Calculated properties

Calculations on the reaction [C5H7O2]* + MoCl5 → Cl* + [C5H7O2]MoCl4* at a full inhibitor layer of acetylacetone (enol) (bound by Hacac → C5H7O2* + ½ H2; 2.7 per nm²) on pristine W(110) (A = 1.48 nm² per cell) with rev-vdW-DF2//r²SCAN+rVV10 (remark: not checked against measurements; other bonds change too) yield a ΔEr for forming the adsorbed products from the non-interacting reactants of -1.41 eV. With r²SCAN+rVV10//rev-vdW-DF2, we obtain for the surface reaction CH₃NH₂* → CH₂NH₂* + H* on the Si-terminated IrSi(011) surface (axes b < a < c) (remark: not checked against measurements) a ΔEr (each adsorbed species calculated separately) of 0.26 eV. Calculations on the H-transfer step from adsorbed CCHCHCHCCC to the Mo(110) surface, CCHCHCHCCC* → CCCHCHCCC* + H* with optB88-vdW//rev-vdW-DF2 (remark: not checked against measurements) yield a ΔEr (each adsorbed species calculated separately) of -0.48 eV. Calculations on the reaction BH* → B* + H* (decomposition of an adsorbed fragment; the group's H moves to a surface Si atom that is bonded to its site) bridging neighbouring atoms of two dimers in one row (Si and Si) on (001)-(2×1) surface of Si, clean away from the reaction site (A = 2.36 nm² per surface cell) with r²SCAN+rVV10 (remark: not checked against measurements; a state with two lone dangling bonds may have a lower, spin-polarized form; its electronic state is in doubt; the surface rearranged as it relaxed) yield a ΔE_rxn of 0.45 eV.